First-principles data

Compound	Symmetry	System	Theory	Remark	Ballistic conductance normalized to the clean-film value in the same crystallographic direction
Co	P63/mmc	free-standing 1.19 nm thick (0001) film, 6 atomic layers, with 9.6 Cl atoms/nm² adsorbed in an ordered layer on the top face, 300 K, current along [11-20]	RPBE on rescaled PBEsol geometries	not checked against measurements; the adsorbed atoms are so close that they probably repel and overlap; for the clean film: a lower magnetic state may have been missed	0.793
TaN	P-6m2	substrate-free layer, 1.3 nm thick, parallel to the (0001) plane, 9 atomic layers, Ta-terminated on both sides, ordered N adlayer of 6.7 atoms/nm² on the top surface, T = 300 K, transport along [1-100]	r2SCAN	not checked against measurements; a slightly lower magnetic state may exist; for the clean film: magnetic here, unlike the bulk, perhaps spuriously; for the clean film: functionals differ widely on its moments; for the clean film: not relaxed again in its lowest spin state; for the clean film: another spin state competes	1.10
MoP	P-6m2	substrate-free layer, 1.13 nm thick, parallel to the (11-20) plane, 7-atomic-layer slab, ordered F adsorption on the top side at a coverage of 5.6 × 10¹⁴ atoms/cm², conduction along [0001] at 300 K	RPBE on rescaled r2SCAN geometries	not checked against measurements; functionals differ widely on its moments; for the clean film: very sensitive to the Fermi level	1.35
TiSi2	Fddd	free-standing 1.07 nm thick (001) film, with a the shortest axis and c the longest, 5 atomic layers, with 5.1 Cl atoms/nm² adsorbed in an ordered layer on the top face, 300 K, current along [100]	RPBE on rescaled r2SCAN geometries	not checked against measurements; for the clean film: functionals differ widely on its moments	0.836
NbAs	I41md	substrate-free layer, 0.69 nm thick, parallel to the (100) plane, 4-atomic-layer slab, ordered O adsorption on the top side at a coverage of 2.4 × 10¹⁴ atoms/cm², conduction along [010] at 300 K	PBEsol on rescaled r2SCAN geometries	not checked against measurements; a slightly lower magnetic state may exist; for the clean film: a slightly lower magnetic state may exist	0.666
CoSi	P213	free-standing 1.75 nm thick (100) film, 32 atomic layers, both faces Co/Si-terminated and cut 0.87 Å above the next Co/Si layer, with 5.2 O atoms/nm² adsorbed in an ordered layer on the top face, 300 K, current along the more conductive in-plane <100> axis	r2SCAN	not checked against measurements; magnetic here, unlike the bulk, perhaps spuriously; for the clean film: functionals differ widely on its moments	0.756